Simulation summary

a-GaZnO (Ga:Zn = 1:2), Zn atom (neighbours O at 1.90, 1.99 and 2.00 Å; H at 1.68 Å; nearest metal Zn at 2.56 Å; 1.68 Å from the defect) at interstitial H (charge -1; as H on metal; nearest metals Zn at 1.7 Å, Zn at 1.7 Å, Zn at 2.6 Å, Ga at 2.7 Å and Zn at 2.7 Å) by LAK ΔSCF on r2SCAN geometries (remark: not checked against measurements; a learned potential made the glass; usually not the lowest form at this charge; without the cell's charged background, about 0.2 eV higher per unit of positive charge) → core-level Zn 2p binding-energy shift (relative to its element's mean in the defect-free film) 0.04 eV
amorphous Ga-Zn oxide (Ga:Zn = 1:5), Zn atom (neighbours O at 1.86, 1.90 and 1.99 Å; nearest metal Zn at 2.85 Å; 2.22 Å from the defect) at an O vacancy (charge +2; the missing O was bonded to 1 Ga and 3 Zn; nearest metals Zn at 2.2 Å, Zn at 2.4 Å, Zn at 2.8 Å, Ga at 2.9 Å and Ga at 3.1 Å) by LAK ΔSCF on r2SCAN geometries (remark: not checked against measurements; a learned potential made the glass; includes a lasting rearrangement of the glass; without the cell's charged background, about 0.2 eV higher per unit of positive charge) → core-level Zn 2p binding-energy shift (relative to its element's mean in the defect-free film) 1.36 eV
amorphous 2:1:3 indium-gallium-zinc oxide, Zn atom (with a share of the trapped electrons; neighbours O at 1.98, 2.02 and 2.11 Å; nearest metal In at 2.62 Å; 1.27 Å from the defect) at an O vacancy (charge 0; the missing O was bonded to 2 In and 1 Zn; nearest metals Zn at 1.3 Å, In at 2.1 Å, In at 2.2 Å, Ga at 2.9 Å and Ga at 3.0 Å) by r2SCAN ΔSCF (remark: not checked against measurements; a learned potential made the glass) → core-level Zn 2p binding-energy shift (relative to its element's mean in the defect-free film) 0.17 eV